Computed values

r2SCAN+rVV10 gives substitutional Al on the Sn site (Al_Sn) (site 2 of 2) in Sn2BiTaO6 [No. 146] (substitution level 1/8) a lattice constant a of 5.493 Å, a lattice constant c of 19.12 Å, a mean distance from the doped site to its 3 nearest neighbours of 1.868 Å and a change in volume per atom of -5.698 %.
r2SCAN gives substitutional Nb on the W site (Nb_W) in a sheet of WMoSSe3 (substitution level 1/6) a substitution energy of -0.9 eV.
r2SCAN predicts that Al substituting for Zn in SrZn2P2 [I4/mmm] (1 in 10) has a substitution energy of 0.3 eV.
r2SCAN gives the VWGeSi3 (010) surface [No. 38] (9.0-Å-thick slab) (remark: doubtful: the cells may be in different spin or electronic states, so their differences needn't come from the stated change) a density of states within about 0.2 eV of the Fermi level of 0.655 states/eV per atom.
As measured, Zn2SiO4 (willemite, R-3) has a band gap of 5.4 eV. HSE06 predicts that Zn2SiO4 [I-42d] has a calculated widest gap near the Fermi level of 4.696 eV and a calculated gap between filled and empty levels of 4.696 eV.
r2SCAN gives substitutional Ca on the K site (Ca_K) (next to 4 Ag, 4 As, 4 K and 3 Na) in K3NaAg2As2 [No. 6] (substitution level 1/12) a lattice constant a of 6.218 Å, a lattice constant b of 5.871 Å, a lattice constant c of 6.261 Å, a mean distance from the doped site to its 15 nearest neighbours of 3.603 Å and a change in volume per atom of -1.451 %.
r2SCAN gives SrEuAu2Zn4Ge2 [No. 38] a magnetic moment of 0.7 μB/atom.
r2SCAN gives a neutral O vacancy defect (Vac_O) in Y3NO3 [No. 166] (cell size N_atoms = 28) a mean outward shift of the defect site's first shell of neighbours of 0.056 Å and a largest shift of a host atom of 0.135 Å.
HSE06 predicts that substitutional P on the C site (P_C) (site 2 of 2) in Ti5C4N [No. 166] (substitution level 1/16) has a density of states within about 0.4 eV of the Fermi level of 0.189 states/eV per atom.
WC predicts that the (110) surface of Ba2SrCa [P4mm] (10.1 Å film) has a work function of 1.0 eV.
PBEsol gives a neutral Nb vacancy defect (Va_Nb) (site 3 of 3) in Nb3V2CN4 [No. 156] (40-atom supercell, elemental reference states) a formation energy of 4.0 eV.
LDA gives anti-CdI2-type dititanium monoxide a density of states within about 0.4 eV of the Fermi level of 0.434 states/eV per atom.
r2SCAN predicts that MgLaAg2 [P63/mmc] has a density of states within about 0.2 eV of the Fermi level of 0.828 states/eV per atom.
r2SCAN gives FrCs3H4O4 [P1] an elastic Debye temperature of 181.1 K.
rev-vdW-DF2 gives TaPtSe5 [No. 63] a volume of 23 Å³/atom.
LDA predicts that ordered Mg0.125Zn0.875O [No. 12] has a calculated widest gap near the Fermi level of 1.078 eV and a calculated gap between filled and empty levels of 1.078 eV.